Simulation summary

The band of the antisymmetric Si-H stretch of SiH3 bonded to Si (one mode per cell) at the reacting site after the step Si2H6(g) → Si2H5* + H* (at an adatom and the nearest rest atom (bare Si and bare Si)) on clean Si(111)-2×2 with adatoms (cell area 1.5 nm²) was studied in rev-vdW-DF2 (remark: the product may have lower forms), where its mean length of the stretching bonds equals 1.497 Å.
The band of the Hf-Cl stretch of Cl bonded to Hf (the lower in wavenumber of 2 such; one mode per cell) at the reacting site after the step O-HfCl3* + N2H4 → O-HfCl2(NHNH2)* + HCl (earlier: HfCl4 binds at O-H and loses Cl as HCl) on α-cristobalite SiO2(101) with a single-silanol density of 4.9 nm⁻² (cell area 1.6 nm²) was studied in GGA-PBEsol (remark: the product may have lower forms), where its mean length of the stretching bonds equals 2.410 Å.